Calculations on RbLaO2 (rubidium lanthanum oxide) in R-3m (gap: HSE06, wavelength: 589, thickness: 500) with DFT (r2SCAN) yield a theoretical Kane energy at the minimum direct band gap of 0.48 eV.

With r²SCAN+rVV10, we obtain for LuCuS2 (lutetium copper sulfide) in Pnma (gap: HSE06, wavelength: 589, thickness: 500) a theoretical Kane energy at the minimum direct band gap of 0.00 eV.

Calculations on ZnMn4O5 in I-4 (gap: HSE06, wavelength: 589, thickness: 500) with r²SCAN+U yield a theoretical Kane energy at the minimum direct band gap of 0.41 eV.

With DFT (r2SCAN), we obtain for Rb2PbMgBr6 (rubidium lead magnesium bromide) in C2/m (gap: HSE06, wavelength: 589, thickness: 500) a theoretical Kane energy at the minimum direct band gap of 1.70 eV.

Calculations on B2 Cs1 O6 Ta1 in Amm2 (gap: HSE06, wavelength: 589, thickness: 500) with DFT (r2SCAN) yield a theoretical Kane energy at the minimum direct band gap of 0.61 eV.

Calculations on Li2 S4 Si1 Zn1 in I-4 (gap: HSE06, wavelength: 1030, thickness: 500) with r²SCAN+rVV10 yield a theoretical Kane energy at the minimum direct band gap of 0.00 eV.

With DFT (r2SCAN), we obtain for B3 Ga2 O20 P5 in C2 (gap: HSE06, wavelength: 589, thickness: 500) a theoretical Kane energy at the minimum direct band gap of 0.08 eV.

Calculations on Sb1 Te2 Tl1 in R-3m (gap: HSE06, wavelength: 589, thickness: 500) with r²SCAN+rVV10 yield a theoretical Kane energy at the minimum direct band gap of 0.85 eV.

Calculations on Hg2P2Se6 in C2/c (gap: HSE06, wavelength: 589, thickness: 500) with r²SCAN+rVV10 yield a theoretical Kane energy at the minimum direct band gap of 0.00 eV.

With DFT (r2SCAN), we obtain for NaRhO2 (sodium rhodium oxide) in Fd-3m (gap: G0W0, wavelength: 589, thickness: 500) a theoretical Kane energy at the minimum direct band gap of 0.00 eV.

With DFT (r2SCAN), we obtain for Li2 O3 Si1 in C2/m (gap: HSE06, wavelength: 157, thickness: 500) a theoretical Kane energy at the minimum direct band gap of 7.86 eV.

Calculations on Al1 O6 P1 Sn2 in P-31c (gap: HSE06, wavelength: 589, thickness: 500) with r²SCAN+rVV10 yield a theoretical Kane energy at the minimum direct band gap of 1.74 eV.